Formula & Symmetry & Theory & Result \\
\hline
TiF4 & P21/c & r2SCAN+rVV10 shifted to the HSE06 gap & index of refraction at 27° to the a-axis for a wavelength of 589 nm 1.63; refractive index nb at 589 nm 1.64; 589 nm refractive index for polarization 35° off the c-axis 1.69 \\
tetragonal Ba2CuO2F2 & I4/mmm & r2SCAN shifted to the HSE06 gap & ordinary refractive index at 589 nm 2.20; real part of the refractive index for E ∥ c at 589 nm 1.76 \\
Tl2HfBr6 & R-3 & r2SCAN+rVV10 shifted to the HSE06 gap & ordinary refractive index at 589 nm 2.21; real part of the refractive index for E ∥ c at 589 nm 2.18 \\
hexagonal YVO3 & P6_3cm & r2SCAN+U shifted to the HSE06 gap & ordinary refractive index at 589 nm 2.29; real part of the refractive index for E ∥ c at 589 nm 2.12 \\